DFT results

[r2SCAN meta-GGA] diamond-cubic germanium (Fd-3m, No. 227), H_i–Sb_Ge pair, at the measured lattice, charge 0, atom: Ge with 1 H at 1.60 Å, 3 Ge at 2.42 Å and 1 Sb at 3.03 Å, 1.6 Å from the defect: ground-state Bader charge of Ge = 0.26 e, Δq_Bader(Ge) relative to the pristine bulk = 0.26 e
[PW6B95-D3(BJ)//ωB97X-D3(BJ)] gas-phase reaction SiH2IN(CH3)2 + HI → SiHI2N(CH3)2 + H2: reaction enthalpy ΔH_r (298 K) = -71.5 kJ mol⁻¹
[ωB97M-V/SMD//B3LYP-D4 with 12 explicit outer waters] formation of [Ce(C7H5O2)(H2O)7]²⁺ from [Ce(H2O)8]³⁺ and C7H5O2⁻ in aqueous solution with release of H2O, ligand, in any protonation state: benzoate (remark: this method missed its lab check; the method's mean absolute error on like measurements is 2.5 log units): log10 of the association constant at 25 °C = 5.8, standard Gibbs energy of reaction (Δ_rG°) at 25 °C = -33.0 kJ mol⁻¹
[RPBE-D3//r2SCAN+rVV10] SiHMe3 adsorbed on bare monoclinic HfO2(001), coverage 0.95 per nm², intact (remark: not checked against measurements; the surface is metastable, as it has a lower form; at best metastable, as a reacted form is lower in r2SCAN+rVV10): electronic adsorption energy ΔE_ads, exothermic negative = -0.81 eV